crystal, space group, case, theory, nearest-neighbor distance averaged over all atoms [Å], separation of the film's two opposite outermost atomic planes [Å], shortest interatomic distance [Å]
CoIn8(10-10) surface, "P-62m, #189", 13.5 Å film, DFT-r2SCAN, 2.802, 11.29, 2.704